formula, system, method, remark, free-surface segregation energy from a substitutional site in bulk Mo (negative if bound) (solute on the Mo fracture surface) [eV]
argon at the coincidence-lattice interface of molybdenum (110) with the aluminum-terminated (0001) face of α-phase Al2O3, "interfacial solute density of one atom per 0.77 nm², 11:4 surface cells in coincidence at 7.1°, Al2O3 side strained by 2.4% and -3.9%", r²SCAN, "not checked against measurements; an idealized interface, with no sites tried inside the Al2O3; the cell's two interfaces act on each other across the thin layer; a lower, rearranged form isn't counted", -8.63